r2SCAN+rVV10 gives an InSe(0001) [P6₃/mmc]/M'-type GdTaO₄(010) junction a work of separation of 0.33 J/m², a shortest distance across of 2.99 Å and an interface dipole of -0.20 eV.
HSE06 hybrid DFT gives tetragonal MgSiAs₂(001)/cubic Ge(100), fit 2 (remark: this method missed its lab check) a valence offset (film less substrate) of -1.05 eV and a conduction offset (film less substrate) of -0.01 eV.